Calculated properties

[r²SCAN] hilgardite-type Eu2B5O9Cl: net magnetization = 0.82 Bohr magnetons per atom
[r²SCAN] Zr5Zn2Sb (space group I4/mcm): net magnetization = 0.55 Bohr magnetons per atom
[r2SCAN+rVV10] C12H12CoN10O2 (space group Aea2): net magnetization = 0.08 Bohr magnetons per atom
[r²SCAN] Zr3TiSb2 (space group Immm): net magnetization = 0.00 Bohr magnetons per atom
[r2SCAN+rVV10] RbPuTe2 (space group P6_3/mmc): net magnetization = 1.25 Bohr magnetons per atom
[r²SCAN] Co5ZnGa4 (space group P4/mmm): net magnetization = 0.00 Bohr magnetons per atom
[r²SCAN] Sc2MnSnC (space group P4/mmm): net magnetization = 0.00 Bohr magnetons per atom
[r²SCAN] Eu2Pt3Si5 (space group Ibam): net magnetization = 0.00 Bohr magnetons per atom